Computed values

compound; symmetry; system; functional; remark; result
AlNi₄Y₂Ge₃; #115; ε = +3% along [100], all other strain components zero; r2SCAN+rVV10; -; calculated band gap 0.0 eV
Fe₂SbO; #74; -; CHGNet 0.3.0 (machine-learned potential); without LO-TO splitting; top optical phonon 404 cm⁻¹
GaIn₂AlP₃Sb; #6; biaxially strained by -0.8% in the (001) plane; SevenNet-l3i5 (machine-learned potential); -; "energy relative to the unstrained cell 1.312 meV/atom; mean in-plane stress, positive in tension -1.038 GPa"
C3H12GaN; R3m; at 4 GPa; rev-vdW-DF2; -; calculated smallest direct gap 5.512 eV